Computed values

interface between Cr₃Ge and GaN(0001) by r2SCAN with HSE06 band edges (remark: this method failed its lab check) => φBn 0.59 eV, φBp 2.56 eV
TiC contact, (111) face, on the (0001) face of 4H-SiC, with boron on silicon sites at the interface, 3.05×10¹⁴ per cm² by r2SCAN (remark: the cell has a built-in field; a lone dopant may differ; an idealized interface; this method failed its lab check on Si and Ge) => Schottky barrier height for electrons 0.93 eV, barrier height for hole injection from the contact 1.67 eV
interface between NbC and H-terminated diamond(001) by r2SCAN with HSE06 band edges (remark: this method failed its lab check) => φBn 4.64 eV, φBp 0.65 eV
Nb(110)/CaO(110) interface by r2SCAN+rVV10 with HSE06 band edges => φBn 1.28 eV
amorphous SiO₂/largely crystalline HfO₂ with a layer of Ca-V oxide containing 75% Ca and 25% V by r2SCAN (remark: a learned potential made the glass) => ΔVth -0.585 V, thickness added by the inserted layer 2.359 Å, energy per cation relative to the crystalline oxide -0.680 eV
TaNi₂(001)/CoGa₃(100) interface by r2SCAN+rVV10 => ideal work of separation (W_sep) 3.86 J/m², shortest interfacial contact distance 2.36 Å
interface between ScSi and Si(001), with segregated Ir by r2SCAN with HSE06 band edges (remark: this method failed its lab check) => φBn 0.52 eV, φBp 0.59 eV
TiAl(101)/CaO(110) interface by r2SCAN+rVV10 with HSE06 band edges => φBn 1.65 eV
NiAl(110)/MgO(001) interface by r2SCAN+rVV10 with HSE06 band edges => φBn 3.53 eV
a-B₂Si₂O₇/monolayer MoS₂ insulator-semiconductor interface by dielectric-dependent PBE0 (remark: a learned potential made the glass; this method failed its lab check) => calculated band gap of the dielectric 10.426 eV
Sn3Tl on amorphous Al2O3 by r2SCAN with HSE06 band edges (remark: a learned potential made the glass; doubtful) => φBp 4.173 eV
Ir₂P(110) deposited on Bi₂Sn₂O₇(110) by r2SCAN+rVV10 with HSE06 band edges (remark: this method failed a lab check: a barrier's change between two metals on one substrate) => φBp 2.31 eV